LiAgGa2 (P2/m) by MACE-MPA-0 (machine-learned potential) (remark: without LO-TO splitting) → highest optical phonon frequency at Γ 314 cm^-1
NaLiMn2O4 (P2/m) by DFT (PBE) → largest local spin magnetic moment μ_spin 3.609 μ_B
molybdenum rhenium sulfide (MoReS₄), nanosheet by DFT (PBE) → workfunction 4.5 eV
In3GaS4 (P3m1) by HSE06@PBE → computed lowest direct bandgap 1.513 eV